Computed values

Experiment gives CdS (P63mc) at ambient pressure a band gap of 2.42 eV (bulk). We ran mBEEF on wurtzite CdS [P6_3mc] (pressurized to 1.5 GPa) and found that its calculated Eg (direct) is 1.959 eV.
When Ga2InTe2Se [Cm] (+1.5% (001) biaxial strain) is calculated with rVV10 (remark: without LO-TO splitting), the maximum zone-center phonon frequency (no LO-TO splitting) is 253 cm-1.
When ZnAu2Pd2 [I4/mmm] is calculated with DFT (r2SCAN), the average volume per atom is 15.5 Å3/atom.
We ran OFR2 on BaPdZn2 [R-3m] (+3.6% biaxial strain in the (0001) plane, other dimensions held) and found that its calculated band gap is 0.00 eV.